DFT results

PBEsol (partly with r²SCAN force constants) + T-matrix and Boltzmann transport predicts that K on C's site in 4H-SiC in P63mc (4H polytype, hexagonal (h) C site, charge +1, 2 unpaired electrons, no free-carrier scattering, 1e20 defects/cm³, averaged over directions) (remark: the same calculation in r2SCAN missed its lab check on dopants that give free carriers; the defect's scattering is probably a little low; leaves out scattering by the defect's spin or reorientation; from a small supercell, whose images affect the defect strongly; sensitive to a small gap between the defect's levels) has a 200 K lattice thermal conductivity of 208 W m⁻¹ K⁻¹, a 400 K lattice thermal conductivity of 112 W m⁻¹ K⁻¹ and a 600 K lattice thermal conductivity of 81.3 W m⁻¹ K⁻¹.
r²SCAN + T-matrix and Boltzmann transport predicts that substitutional chromium on the indium site in zinc-blende indium(III) arsenide in No. 216 (charge +1, 2 unpaired electrons, no free-carrier scattering, 1e20 defects/cm³) (remark: this method missed its lab check on dopants that give free carriers; the defect's scattering is probably a little low; leaves out scattering by the defect's spin or reorientation; the host's gap nearly or wholly closes in this functional) has a 200 K lattice thermal conductivity of 23.1 W m⁻¹ K⁻¹, a 400 K lattice thermal conductivity of 12.4 W m⁻¹ K⁻¹ and a 600 K lattice thermal conductivity of 8.15 W m⁻¹ K⁻¹.
PBEsol (partly with r²SCAN force constants) + T-matrix and Boltzmann transport gives substitutional tantalum on the aluminum site in cubic aluminium phosphide (charge +2, no free-carrier scattering, 1e20 defects/cm³) (remark: the same calculation in r2SCAN missed its lab check on dopants that give free carriers; the defect's scattering is probably a little low; from a small supercell, whose images affect the defect strongly) a 200 K lattice thermal conductivity of 36.0 W m⁻¹ K⁻¹, a 400 K lattice thermal conductivity of 22.4 W m⁻¹ K⁻¹ and a 600 K lattice thermal conductivity of 16.5 W m⁻¹ K⁻¹.
r²SCAN + T-matrix and Boltzmann transport predicts that substitutional nickel on the aluminum site in 2H-aluminum nitride (charge -2, 1 unpaired electron, no free-carrier scattering, 1e20 defects/cm³, averaged over directions) (remark: this method missed its lab check on dopants that give free carriers; the defect's scattering is probably a little low; leaves out scattering by the defect's spin or reorientation) has a 200 K lattice thermal conductivity of 189 W m⁻¹ K⁻¹, a 400 K lattice thermal conductivity of 104 W m⁻¹ K⁻¹ and a 600 K lattice thermal conductivity of 75.3 W m⁻¹ K⁻¹.